DFT results

| compound | symmetry | theory | incompressibility [GPa] |
|---|---|---|---|
| BaLaNi2Ru2Ge4 | C222 | DFT-PBEsol | 94 |
| HfMnRuRh | F-43m | DFT-PBEsol | 202 |